First-principles data

Q: What does r2SCAN + T-matrix and Boltzmann transport give for a rhenium dopant on a silicon site (Re_Si) in β-SiC (charge +1, 2 unpaired electrons, no free-carrier scattering, 1e20 defects/cm³) (remark: this method missed its lab check on dopants that give free carriers; leaves out scattering by the defect's spin or reorientation)?
A: The phonon thermal conductivity at 300 K with the defect's mass mismatch but unchanged force constants is 176 W m⁻¹ K⁻¹.